When the elementary step SiFI* → SiI* + F* on Si-terminated MoSi2(10-11) (hexagonal phase) is calculated with harmonic transition-state theory on rev-vdW-DF2 (remark: this method missed its lab check on barriers; the surface itself rearranges), the log10 k_fwd (s⁻¹) at 200 °C is 7.2, the log10 k_fwd (s⁻¹) at 300 °C is 8.1 and the log10 k_fwd (s⁻¹) at 400 °C is 8.7.

When Cl⁻ production by DEA to gas-phase AlClBr2 with AlBr2 as the neutral fragment is calculated with ωB97M-V//ωB97X-D3(BJ) (remark: not checked against measurements), the E_th (thermochemical, 0 K) is 1.35 eV.

We ran optB88-vdW//rev-vdW-DF2 on the reaction Mo(PhEt)* → Mo* + PhEt* on Mo(110) (PhEt: ethylbenzene) (remark: the same calculation in rev-vdW-DF2 missed its lab check) and found that its activation barrier relative to the adsorbed reactant is 0.38 eV.

When a 2-atom Ir cluster on α-cristobalite SiO2(101) with 4.9 F per nm² (lowest form found, unreacted with the surface) is calculated with HSE06+D3(BJ)//r²SCAN+rVV10 (remark: the same calculation in r2SCAN+rVV10 missed its lab check; rests on an intact structure that is metastable against reacting with the surface), the E_bind per atom, free-atom reference (positive = stable) is 2.13 eV.